Computed values

[evGW0@r²SCAN] potassium gallium indium oxide K₂GaInO₄ (space group P2/m): theoretical smallest direct gap = 4.773 eV
[PET-MAD-S 1.6 (machine-learned potential)] ScZrN (space group P-6m2), +1.5% biaxial strain in the (11-20) plane: lowest optical phonon at the zone centre (negative if imaginary) = 57.74 cm⁻¹
[HSE06] zinc mercury oxide ZnHgO₂ (space group C2/c): density = 9.216 g/cm³, mean distance to the nearest neighbour = 2.009 Å, lattice constant a = 12.55 Å, lattice constant b = 3.170 Å, lattice constant c = 5.811 Å, β of the conventional cell = 111.8 °
[PBEsol] rubidium potassium oxide RbKO (space group F4̄3m): static dielectric constant = 9
[r²SCAN+rVV10] InAl₃AsSb₃ (space group R3m): hole mass (harmonic mean over directions) = 0.172 m_e
[PBEsol] intermetallic AuNiSn (space group P4/nmm): bulk modulus = 128 GPa
[PBEsol] TaRu5Al4 (space group P4/mmm): elastic constant C33 = 378.3 GPa, elastic constant C44 = 117.6 GPa, Poisson's ratio (Hill average) = 0.280, longitudinal speed of sound in a polycrystal = 6.324 km/s, transverse speed of sound in a polycrystal = 3.496 km/s, elastic Debye temperature = 484.4 K
[MACE-MPA-0 (machine-learned potential)] scandium aluminum nitride Sc₃AlN (space group P6₃/mmc): formation energy = -1.0 eV/atom